Computed values

At the PBEsol level, CsCdBr3 (P63/mmc, no. 194) (uniaxially strained by -0.5% along [0001]) (remark: doubtful) shows a direction-averaged hole mass mh (harmonic mean) of 0.927 m0. According to LAK, tetragonal CsPbI3 (keeping the CsSnI3 lattice) has a direction-averaged hole mass mh (harmonic mean) of 0.217 m0. According to PBE, In2Ga3Al3N8 (Pm, no. 6) (+2.25% shear deformation between [001] and [010]) (remark: doubtful: the differences between the cells may be largely numerical noise or rounding) has a direction-averaged hole mass mh (harmonic mean) of 0.578 m0. According to LDA, Sn3PO4F3 (R3) (+1% biaxial strain in the (0001) plane) has a direction-averaged hole mass mh (harmonic mean) of 2.587 m0, a strain energy of 0.406 meV/atom and an average in-plane stress (tensile positive) of 0.390 GPa. According to PBEsol, Cs4HfTiCl12 (R-3m) (remark: doubtful) has a direction-averaged hole mass mh (harmonic mean) of 2.022 m0. At the PBEsol level, Ge3Si3N8 (Pm, no. 6) (uniaxially strained by -2.25% along [010], zero transverse strain) (remark: doubtful) shows a direction-averaged hole mass mh (harmonic mean) of 4.211 m0. At the PBE+D3(BJ) level, ScSbS3 (C2/m, no. 12) shows a direction-averaged hole mass mh (harmonic mean) of 1.139 m0. At the r²SCAN level, InGaO3 (C2/m, no. 12) (remark: doubtful) shows a direction-averaged hole mass mh (harmonic mean) of 0.847 m0. At the PBE level, Li2TaAsO6 (P4/m, no. 83) (remark: doubtful) shows a direction-averaged hole mass mh (harmonic mean) of 1.855 m0. According to r2SCAN+D3(BJ), ScInN2 (Pmn21, no. 31) has a direction-averaged hole mass mh (harmonic mean) of 1.083 m0. At the PBE+D3(BJ) level, CrI2 (P21, no. 4) (uniaxially strained by -1% along [100]) (remark: doubtful: the gap is so narrow that the bands may be inverted) shows a direction-averaged hole mass mh (harmonic mean) of 1.962 m0. At the LDA level, YSc2GaN4 (C2/m) shows a direction-averaged hole mass mh (harmonic mean) of 0.431 m0.